DFT results

[r2SCAN shifted to the HSE06 gap] LaP3O9 in Cc, no. 9: b-axis refractive index at 589 nm = 1.54, n (λ = 589 nm, E nearly ⊥ ab) = 1.54, RI at 589 nm (vibration direction 4° from a) = 1.55; vs lab value: LaP3O9 (amorphous): refractive index = 1.6 (at 546.1 nm)
[r2SCAN shifted to the HSE06 gap] LaNaP4O12 in P21/c, no. 14: b-axis refractive index at 589 nm = 1.58, a-axis refractive index at 589 nm = 1.59, refractive index at 589 nm normal to the ab plane = 1.61
[r2SCAN+rVV10 shifted to the HSE06 gap] C8H12ClN3O in P-1, no. 2: refractive index n at 45° from [010] (λ = 589 nm) = 1.62, principal refractive index at 589 nm (axis inclined 47° to c) = 1.77, principal refractive index at 589 nm (axis inclined 49° to c) = 1.93
[r2SCAN+rVV10 shifted to the HSE06 gap] C18H32Cl2CoN12O4 in P-1, no. 2: refractive index n at 29° from [010] (λ = 589 nm) = 1.59, principal refractive index at 589 nm (axis inclined 42° to c) = 1.60, RI at 589 nm (vibration direction 55° from a) = 1.62
[r2SCAN+U+rVV10 shifted to the HSE06 gap] NiBrCl in Pmn21: a-axis refractive index at 589 nm = 2.10, b-axis refractive index at 589 nm = 2.09, refractive index for 589 nm light polarised parallel to the c-axis = 2.02
[r2SCAN+rVV10 shifted to the HSE06 gap] InICl2 in P-1, no. 2: principal refractive index at 589 nm (axis inclined 35° to c) = 1.95, refractive index n at 21° from [010] (λ = 589 nm) = 2.09, principal refractive index at 589 nm (axis inclined 56° to c) = 2.15
[r2SCAN shifted to the HSE06 gap] NpNa4S5 in I4/m, no. 87: ordinary index n_o at 589 nm (E ⊥ c) = 2.81, refractive index for 589 nm light polarised parallel to the c-axis = 2.89
[r2SCAN+U+rVV10 shifted to the HSE06 gap] C12H20CoN2O12 in P-1, no. 2: RI at 589 nm (vibration direction 27° from a) = 1.50, principal refractive index at 589 nm (axis inclined 46° to c) = 1.82, refractive index n at 42° from [010] (λ = 589 nm) = 2.09
[r2SCAN+rVV10 shifted to the HSE06 gap] InMgNaBr6 in P-31c, no. 163: ordinary index n_o at 589 nm (E ⊥ c) = 1.94, refractive index for 589 nm light polarised parallel to the c-axis = 1.91
[r2SCAN+rVV10 shifted to the HSE06 gap] C34H42Cl2N2 in P-1, no. 2: refractive index n at 42° from [010] (λ = 589 nm) = 1.62, RI at 589 nm (vibration direction 34° from a) = 1.74, principal refractive index at 589 nm (axis inclined 35° to c) = 1.82
[r2SCAN+U shifted to the HSE06 gap] VSe2O6 in P4cc, no. 103: ordinary index n_o at 589 nm (E ⊥ c) = 2.00, refractive index for 589 nm light polarised parallel to the c-axis = 2.02
[r2SCAN shifted to the HSE06 gap] CuNbP2O8 in P21/m, no. 11: b-axis refractive index at 589 nm = 1.74, RI at 589 nm (vibration direction 19° from a) = 1.94, principal refractive index at 589 nm (axis inclined 17° to c) = 1.90